DFT results

[r2SCAN+D3(BJ)-ATM] Ba3ZrTi2O9 [Amm2], -1% biaxial strain in the (001) plane: V/N = 13 A^3/atom